With WC, we obtain for AuHfNbTa in No. 139 (remark: doubtful: it includes the strain energy of another functional's geometry) a mixing energy relative to Ta2NbAu and Hf2NbAu in the P4/mmm structure of -6.810 meV/atom.